DFT results

Within RPBE, Mg diffusion along the [11̄00] symmetric tilt boundary with a (112̄1) boundary plane in hcp Ru (remark: the same calculation in r2SCAN missed its lab check) is found to have an energy of substitutional Mg above the most favourable Mg configuration there of 0.00 eV and a ΔE(Mg_Ru–V_Ru) vs. the lowest-energy Mg configuration there of 1.51 eV.